DFT results

pristine Pt(111), surface Pt atom (bonded to 9 Pt, and to 2 C of the adsorbate; 0.1 Å above the adsorbate-free surface's top heavy atom; one of 2 alike) beside intact adsorbed pyridine, coverage 0.94 per nm² | PBEsol ΔSCF on r2SCAN+rVV10 geometries (remark: its lab check passed, but had no case like this) | EB(Pt 4f7/2) (EF = 0, calibrated to one experimental line): 71.53 eV | ΔBE(Pt 4f7/2) vs. the substrate peak: 0.47 eV